Computed values

formula & space group & case & experimental value & theory & remark & net magnetization [μB/atom] \\
\hline
Na4RuIrO6 & C2 & - & - & HSE06@PBE & - & 0.25 \\
LaYCr2O6 & R3 & 5 GPa & - & PBE & - & 0.00 \\
BiTiO3 & P4mm & - & - & rev-vdW-DF2 & - & 0.11 \\
chromium orthoniobate & Cmmm & uniaxial strain ∥ [010]: +1.5% & - & r2SCAN & - & 0.50 \\
FePdNiPt & P4/mmm & under biaxial strain of +2.4% in the (001) plane & - & r2SCAN & - & 1.20 \\
NaVO2 & R-3m & +3% biaxial strain in the (001) plane & - & r2SCAN & not the ground state & 0.50 \\
Fe4Co3Pt & Cmmm & uniaxial strain ∥ [010]: +1% & - & PBEsol & - & 2.03 \\
hexagonal FeSe & P63/mmc & - & - & PBE & - & 1.19 \\
As2V2O7 & P21/c & - & - & PBE+U & - & 0.00 \\
NiAg & Cmmm & - & - & revPBE & - & 0.13 \\
Sc2MnO4 & P4/ncc & - & - & PBE+U & - & 0.54 \\
BaMnGe & P4/nmm & - & - & vdW-DF-cx & - & 0.00 \\
MnC2N2S2 & - & nanosheet & - & LDA & - & 0.14 \\
HfZr2VN4 & Pmm2 & +2.4% uniaxial strain along [010] & - & r2SCAN & - & 0.27 \\
CoNi & P4/nmm & - & CoNi (Fm-3m): saturation moment per atom 1.2 μB (extrapolated to 0 K and infinite field, magnetic induction) & revTPSS & - & 1.15 \\
CaMnBi2 & P4/nmm & +3.6% biaxial strain in the (100) plane & - & LDA & - & 0.00 \\